First-principles data

With r2SCAN+rVV10, we obtain for tetragonal Ba3SrF4Cl4 (I4mm, tetragonal) (remark: doubtful: it includes the strain energy of another functional's geometry) an alloy formation enthalpy from the P4/nmm parent compounds BaFCl and SrFCl of 9.750 meV atom⁻¹.